Calculated properties

formula  space group  case  method  minimum Al–S interatomic distance in charge state +1 [Å]
2H-MoS2  P63/mmc  interstitial Al  r2SCAN+rVV10  2.41